Calculated properties

1. Tb₂Ni₂Zn [No. 71]: DFT-r2SCAN reflectance (450 nm) 55 %, reflectance (550 nm) 54 %, reflectance (633 nm) 55 %, reflectance (650 nm) 55 %
2. TiPTe [No. 71]: DFT-r2SCAN reflectance (450 nm) 51 %, reflectance (550 nm) 47 %, reflectance (633 nm) 46 %, reflectance (650 nm) 46 %
3. Zr₄ZnAlN₂ [No. 187]: DFT-r2SCAN reflectance (450 nm) 53 %, reflectance (550 nm) 50 %, reflectance (633 nm) 49 %, reflectance (650 nm) 50 %
4. ScFePd₆ [No. 225]: DFT-r2SCAN reflectance (450 nm) 60 %, reflectance (550 nm) 61 %, reflectance (633 nm) 56 %, reflectance (650 nm) 55 %
5. CoSn₄ [No. 43]: DFT-r2SCAN reflectance (450 nm) 67 %, reflectance (550 nm) 66 %, reflectance (633 nm) 65 %, reflectance (650 nm) 65 %
6. Ta₅Mo₂ [No. 2]: DFT-r2SCAN reflectance (450 nm) 52 %, reflectance (550 nm) 55 %, reflectance (633 nm) 56 %, reflectance (650 nm) 57 %
7. La₄SbS₃ [No. 47]: r²SCAN+rVV10 reflectance (450 nm) 24 %, reflectance (550 nm) 19 %, reflectance (633 nm) 17 %, reflectance (650 nm) 17 %
8. Mg4Ag5 [Immm]: DFT-r2SCAN reflectance (450 nm) 72 %, reflectance (550 nm) 65 %, reflectance (633 nm) 73 %, reflectance (650 nm) 75 %
9. Sr₂Ga₃Al₄Ge [No. 115]: DFT-r2SCAN reflectance (450 nm) 61 %, reflectance (550 nm) 58 %, reflectance (633 nm) 55 %, reflectance (650 nm) 55 %
10. Sr2ScPd4Sn3 [P-4m2]: DFT-r2SCAN reflectance (450 nm) 50 %, reflectance (550 nm) 48 %, reflectance (633 nm) 55 %, reflectance (650 nm) 55 %
11. Zr₂Ga₂Al [No. 127]: DFT-r2SCAN reflectance (450 nm) 49 %, reflectance (550 nm) 51 %, reflectance (633 nm) 52 %, reflectance (650 nm) 52 %
12. CaLaGa4 [Immm]: DFT-r2SCAN reflectance (450 nm) 46 %, reflectance (550 nm) 45 %, reflectance (633 nm) 50 %, reflectance (650 nm) 52 %